DFT results

cubic W$_{3}$Au intermetallic (#223) by AM05 (remark: doubtful) → density of states within about 0.2 eV of the Fermi level 0.625 states/eV per atom
tetragonal barium cobalt fluoride Ba$_{2}$CoF$_{6}$ (#139) by TASK → density of states within about 0.2 eV of the Fermi level 0.503 states/eV per atom, spin polarisation near the Fermi level -100 %, largest spin moment on one atom 2.767 μB
MnFe2Ni (P4/mmm) by r2SCAN+rVV10 → density of states within about 0.2 eV of the Fermi level 0.638 states/eV per atom, mean Fermi velocity 3.474 10⁵ m/s, spin polarisation near the Fermi level -51.44 %, largest spin moment on one atom 3.491 μB
hexagonal hafnium zirconium platinum antimonide Hf$_{3}$Zr$_{3}$PtSb$_{2}$ (#189) by PBEsol → density of states within about 0.2 eV of the Fermi level 0.603 states/eV per atom